Simulation summary

## clean Ir(111), Cl atom (bonded to Nb) of intact adsorbed NbCl5, coverage 0.98 per nm²
PBEsol ΔSCF on r2SCAN+rVV10 geometries results
remark: its lab check passed, but had no case like this; a charge-transfer final state, so the main line may lie higher
Cl 2p3/2 core-level binding energy (CLBE, Fermi-level reference, aligned to one measured peak): 197.77 eV

## the aqueous conversion of [Sr(NO3)(OH)(H2O)6] (distorted dodecahedral, singlet, ligand bound by 1 O) to [Sr(NO3)(OH)(H2O)4] (capped octahedral, singlet, ligand bound by 2 O), balanced by liquid water; ligand, in any protonation state: nitrate
PBE0-D3(BJ)/SMD//B3LYP-D4 with no outer waters results
remark: not checked against measurements
ΔG°(25 °C): -11.3 kJ mol⁻¹

## bare 2×1-reconstructed diamond(100), dimers symmetric, following chlorine adsorption to 11.9 × 10¹⁴ cm⁻², reaction Cl(g) → Cl(surface), 1.01 nm² cell
RPBE//r2SCAN+rVV10 results
remark: r2SCAN+rVV10 missed its lab check on metals; r2SCAN+rVV10's magnetism here may be an artefact
mean energy change of the reaction on going from zero to this coverage: -2.00 eV

## ordered In0.25Al0.75As (P-43m), substitutional scandium on the aluminum site, an ordered alloy, with the pure elements as reservoirs
r2SCAN with HSE06 band edges results
remark: not checked against measurements
formation energy ΔE_f with the Fermi level at the center of the bandgap: -0.61 eV
most stable charge state with the Fermi level at midgap: 0.00 e

## complex of O with a Si dangling bond (three Si neighbors) in the vicinity of the Si(001)/HfSiO4 interface, 0.6 Å into the Si from interface 2, the lower (001) face of Si against HfSiO4
TASK results
remark: one site in one model; one charge is only metastable; a lower structure may be missing; the passivant also bonds to other atoms; the defect moves or rebonds away from this site; its rebonding leaves an atom further out short of a bond; the same calculation in HSE06 missed its lab check
thermodynamic charge-state transition energy (+1/0) from the top of the silicon valence band: -0.29 eV

## solid Ti(C5H4tBu)(C5H7N2)Cl2 (C5H7N2 has SMILES Cc1cc(C)[n-]n1), molecular crystal, space group P-1, 2 formula units per primitive cell
rev-vdW-DF2 results
remark: this method missed its lab check on differences between like compounds; melting and decomposition are ignored; this method overstates metal-organics' vapor pressures, on average over tenfold; this functional's sublimation energies depend on the pseudopotentials
base-10 logarithm of the vapor pressure in Pa at 25 °C: -4.1
base-10 logarithm of the vapor pressure in Pa at 100 °C: 0.3
base-10 logarithm of the vapor pressure in Pa at 150 °C: 2.3
base-10 logarithm of the vapor pressure in Pa at 200 °C: 3.9
temperature for a sublimation pressure of 1 Torr: 418 K

## α-cristobalite SiO2(101) with 4.9 single silanols per nm², band of the antisymmetric deformation of CH3 bonded to N (11 modes per cell) at the reacting site after the step Mg-O-H* + Hf(NMe2)4 → Mg-O-Hf(NMe2)3* + HNMe2 (earlier: MgCp2 binds at O-H and loses Cp as CpH, then H2O replaces the grafted group's Cp with OH, releasing CpH), 1.6 nm² cell
PBEsol results
remark: not checked against measurements; the product may have lower forms
infrared intensity per cell for polarization perpendicular to the surface: 31 km/mol

## P_ad on the (10-10) face of Ru, 1.4 P atoms/nm², most stable site
rev-vdW-DF2 results
P vibrational frequency (lowest of three modes, frozen lattice): 163 1/cm
P vibrational frequency (second highest of three modes, frozen lattice): 207 1/cm
P vibrational frequency (highest of three modes, frozen lattice): 332 1/cm

## the gas-phase protolysis MoOCl2I2 + HI → MoOClI3 + HCl
transition-state theory with Eckart tunneling on PW6B95-D3(BJ)//ωB97X-D3(BJ) results
remark: the same calculation in ωB97M-V missed its lab check on rates
base-10 logarithm of the limiting high-pressure rate constant k_∞ in cm³ molecule⁻¹ s⁻¹ at 100 °C: -18.6
base-10 logarithm of the limiting high-pressure rate constant k_∞ in cm³ molecule⁻¹ s⁻¹ at 200 °C: -17.6
base-10 logarithm of the limiting high-pressure rate constant k_∞ in cm³ molecule⁻¹ s⁻¹ at 300 °C: -17.0
base-10 logarithm of the limiting high-pressure rate constant k_∞ in cm³ molecule⁻¹ s⁻¹ at 400 °C: -16.5

## SiHCl3(ads) → SiCl3(ads) + H(ads) on Si-terminated NiSi2(111), PF3-precovered at 1.7 nm⁻², 1.15 nm² cell
RPBE//rev-vdW-DF2 results
transition-state energy relative to the gas-phase reactant: 0.80 eV
change in transition-state energy from the clean surface, with both energies relative to the gas: -0.09 eV

## IrCl3 adsorbed on Si-terminated IrSi(011) (axes b < a < c) precovered with 7.6 CH3 per nm², 1.57 nm² cell
rev-vdW-DF2 results
remark: this method missed its lab check on clean surfaces; the layer rearranges into a higher form than its reference, and a lower one may exist; it may split as it lands; a bond is so stretched that an adsorbate may be little more than its pieces; an adsorbed state may be short-lived
change in adsorption energy relative to the clean surface (positive = weaker binding): 2.30 eV

## amorphous indium-zinc oxide (1:2 In:Zn), O atom (bonded to 4 Zn at 1.93 to 1.98 Å), defect-free, quenched sample 3
HSE06 on r2SCAN geometries results
remark: such values missed their lab check; a learned potential made the glass
¹⁷O quadrupole coupling C_Q (eQV_zz/h): -2.49 MHz

## pre-reaction complex of the gas-phase protolysis MoF5 + CH3CH(CH3)OH → Mo(CH3CH(CH3)O)F4 + HF, doublet
ωB97X-D3(BJ) results
Mo–F distance (bond broken in the reaction): 1.83 Å
Mayer bond order of the reaction's scissile Mo–F bond: 0.94
H–O distance (bond broken in the reaction): 0.97 Å
Mayer bond order of the reaction's scissile H–O bond: 0.94
Mo–O distance (bond formed in the reaction): 2.18 Å
Mo-O MBO (bond formed on reaction): 0.35

## clean Ni(111), ordered monolayer of the carboxylic acid C7H5F9O2 (R-COOH → RCOO* + ½ H2, R = 1H,1H,2H,2H-perfluorohexyl)
optB88-vdW on rev-vdW-DF2 geometries results
remark: not checked against measurements; a small difference, which magnifies errors
differential reaction energy per molecule from 2.40 to 2.75 molecules/nm² (negative = favorable): -0.8 eV
differential reaction energy per molecule from 2.75 to 3.21 molecules/nm² (negative = favorable): -2.1 eV

## O-deficient, Y-doped monoclinic HfO2 (P21/c), 6.25% of cation sites holding Y and 1.56% of O sites empty for charge neutrality, clamped to the polar phase's (111) plane at +3% biaxial strain, in its own lowest orientation, one quasi-random Hf30Y2O63 cell
r2SCAN results
remark: not checked against measurements
energy above the polar Pca2_1 film: -47.0 meV per formula unit

## P diffusion along the coincidence interface of Cu(111) with bcc Ta(110), matched at 14:10 surface cells, rotated by 10.2°, Ta strained by 3.1% and -2.7%
RPBE results
remark: the same calculation in r2SCAN missed its lab check; an idealized interface
total activation energy for diffusion along [-101]: 1.70 eV
total activation energy for diffusion along [1-21]: 1.70 eV
activation energy difference relative to bulk diffusion, along the easiest direction: 0.41 eV
minimum Q_gb plus segregation energy, relative to lattice diffusion: -0.81 eV

## amorphous oxide with a metal composition of In:Ga:Zn = 3:1:1, Ga atom (with a share of the trapped electrons; neighbours O at 1.88, 1.89 and 2.01 Å; nearest metal In at 2.80 Å; 1.45 Å from the defect) at an O vacancy (charge 0; the missing O was bonded to 2 In, 1 Ga and 1 Zn; nearest metals Ga at 1.4 Å, In at 2.0 Å, In at 2.2 Å, Zn at 2.6 Å and Ga at 3.2 Å)
r2SCAN results
remark: not checked against measurements; a learned potential made the glass; it may ionize in a larger cell; with the core hole its sign may differ
initial-state contribution to the Ga 1s binding energy shift from the average over Ga atoms in the defect-free film: 0.15 eV
initial-state Ga 1s core-level binding energy shift relative to the same atom in the defect-free structure: -0.03 eV

## iPrOH adsorbed on bare monoclinic HfO2(001), coverage 0.95 per nm², reacted: split into C3H7O (on Hf) and H (on O), 1 O-H bond opened
rev-vdW-DF2//r2SCAN+rVV10 results
remark: the surface is metastable, as it has a lower form; other products may be lower
energy change on reactive adsorption of the gas-phase molecule (negative if exothermic): -2.62 eV

## pristine Cu(111) after an uptake of 6.1 H atoms nm⁻², recoil ejection of Cu from the surface, kick along the outward normal to the Cu atom, which has 9 Cu-Cu and 2 Cu-H bonds to the surface and lies 0.94 Å below the highest atom, 0.66 nm² cell at 0 K, one trajectory after a recoil of 5.279 eV, the departing fragment being the kicked atoms with any ligands that hung on them, less any that have broken away
r2SCAN molecular dynamics results
KE_⊥ of the departing fragment at 134.28 fs: 0.49 eV
KE_⊥ of the departing fragment at 181.59 fs: 0.25 eV

## Os (P63/mmc), substrate-free layer, 0.65 nm thick, parallel to the (0001) plane, 3 atomic layers, with 7.7 Cl atoms/nm² adsorbed in an ordered layer on the top face
RPBE on rescaled r2SCAN geometries results
density of states at the Fermi energy per conductor atom: 0.680 states/(eV atom)

## otherwise bare NiSi(010) slab (Pnma, with b the smallest lattice parameter) carrying 0.9 S adatoms per nm², 1.13 nm² cell
rev-vdW-DF2//r2SCAN+rVV10 results
remark: a rebuilt layer, which a real surface needn't reach; the starting surface has a lower form
work function: 5.02 eV
work-function difference, modified minus unmodified surface: 0.15 eV

## an isolated pair of neutral Lu and Pb atoms, lowest electronic state found, spin-unrestricted
scalar-relativistic r2SCAN results
number of unpaired electrons (n_α − n_β) at r = 0.45 Å: 1
number of unpaired electrons (n_α − n_β) at r = 0.5 Å: 3
number of unpaired electrons (n_α − n_β) at r = 0.6 Å: 3
number of unpaired electrons (n_α − n_β) at r = 0.7 Å: 1
number of unpaired electrons (n_α − n_β) at r = 0.8 Å: 1
number of unpaired electrons (n_α − n_β) at r = 0.9 Å: 1

## the reaction cyclo[C(CH3)N(CH3)SiN(CH3)]* → SiN(C(CH3)(NCH3))(CH3)* on Co(0001)
optB88-vdW//rev-vdW-DF2 results
remark: not checked against measurements
energy of reaction with all species adsorbed separately: -0.06 eV

## Si3≡Si• dangling bond near the HfO2/Si(001) interface, 0.7 Å into the Si from interface 2, the lower (001) face of Si against HfO2, total charge 0, reaction: among the atoms of Si-H + HCl, a step that breaks Si-H, O-H and Hf-Cl and forms Si-Cl, Hf-Cl, Hf-H and H-H
HISS results
remark: one path at one site in one model; not checked against measurements
total-energy change from initial to final state: -0.14 eV

## the reaction AlH3F* → AlH2F* + H* on Al-terminated D023-ZrAl3(110)
harmonic transition-state theory on RPBE//rev-vdW-DF2 results
remark: the saddle is mainly another motion than the bond's breaking
log10(k_1/s⁻¹), forward step, T = 200 °C: 12.8
log10(k_1/s⁻¹), forward step, T = 300 °C: 12.8
log10(k_1/s⁻¹), forward step, T = 400 °C: 12.8
log10 k_b (s⁻¹ per site, unit coverages) at 300 °C: 9.4

## amorphous gallium-zinc oxide (1:5 Ga:Zn), Zn atom (bonded to 3 O; 3.77 Å from the defect) at an O vacancy (charge +2; the missing O was bonded to 4 Zn; nearest metals Zn at 2.1 Å, Zn at 2.4 Å, Zn at 2.6 Å, Zn at 3.0 Å and Ga at 3.2 Å)
LAK on r2SCAN geometries results
remark: such values missed their lab check; a learned potential made the glass; includes a lasting rearrangement of the glass
⁶⁷Zn C_Q: 55.3 MHz

## ordered Hf0.5Zr0.5O2 (Pc), lanthanum-vacancy pair (La_Hf–V_O), polar orthorhombic phase, Hf and Zr in alternate (001) planes, charge 0, spin 1/2, on the O site with 2 Hf and 1 Zr at a mean 2.11 Å, about C1 symmetry, nucleus: Zr with 6 O at 2.04 to 2.23 Å, with the most spin
PBEsol on HSE06 geometries results
remark: the isotropic part is numerically unsure by about 3 MHz; the isotropic part lacks core polarization
isotropic hyperfine parameter a for zirconium-91: -92.2 MHz

## gas-phase ligand exchange Ru(acac)2(CO)2 + SiH2I2 → Ru(acac)I(CO)2 + SiH2IOC(CH3)(CHC(CH3)(O)), acac: acetylacetonate
r2SCAN-D4//ωB97X-D3(BJ) (ωB97X-V for some structures) results
remark: not checked against measurements
enthalpy of activation at 298 K (singlet pathway, from separated reactants): 71.2 kJ mol⁻¹

## additional lithium atom in the amorphous Ta39Al14N47 matrix, relaxed from the largest voids, mean over sites
PBEsol on r2SCAN geometries results
remark: the same calculation in r2SCAN missed its lab check; a learned potential made the glass; other atoms move most in some hops; single hops understate the barrier to diffusion
migration barrier of the lowest-energy single hop, relative to its starting site: 1.39 eV
transition-state solution energy for the easiest hop, relative to bulk lithium: 0.96 eV

## carbon dangling bond back-bonded to three silicon atoms near the interface of SiO2 on the polar basal faces of 4H-SiC (model #2), 0.8 Å into the 4H-SiC from interface 2, the C face, (000-1), of 4H-SiC against SiO2, total charge 0, reaction: C• + H2 → C-H + H
LC-ωPBE + transition-state theory with a kT/h prefactor results
remark: one path at one site in one model; the same calculation in HSE06 missed its lab check
log10 of the ZPE-corrected reverse rate constant in s⁻¹ at 125 °C: 9.8
log10 of the ZPE-corrected reverse rate constant in s⁻¹ at 400 °C: 11.3

## reaction Rh(cyclo[CH2CH2CHCHCH2CHCHCH])(acac)* → Rh(acac)* + cyclo[CH2CH2CHCHCH2CHCHCH]* on Rh(100), acac: acetylacetonate
RPBE//rev-vdW-DF2 results
remark: only an estimate, as no saddle converged
activation energy (E_a) relative to the adsorbed reactant state: 1.25 eV

## amorphous oxide with a metal composition of In:Ga:Zn = 5:1:6, O atom (neighbours Zn at 1.95 Å (which has 4 O), Zn at 2.18 Å (5 O), Zn at 2.21 Å (5 O), In at 2.29 Å (6 O)), defect-free, quenched sample 5, 1 eV broadening, energy scale calibrated to ZnO's measured peak
LAK with a full core hole on r2SCAN geometries results
remark: such values missed their lab check; a learned potential made the glass
O K-edge onset energy (σ = 0.25 Mb): 531.41 eV
O K-edge absorption centroid position in the 528–548 eV window: 537.90 eV
location of the 1st of 3 maxima in the O K-edge absorption cross-section: 534.0 eV
hν at the 2nd of 3 O K-edge absorption maxima: 537.2 eV
O K-edge absorption peak energy (3rd of 3 peaks): 544.4 eV